Computed values

In2CuAuTe4 [I-4], point defect Cd_{In} (site 1 of 2), 25% Cd by optB88-vdW → calculated occupied-unoccupied gap 0.000 eV
kesterite SnZnCu2Se4 [I-4] by HSE06 → calculated occupied-unoccupied gap 0.795 eV